First-principles data

| compound | space group | method | p-type doping limit above the VBM [eV] |
|---|---|---|---|
| scheelite-type sodium dysprosium tungstate | I-4 | the study of doping limits (r²SCAN, against HSE06's band edges) | 2.28 |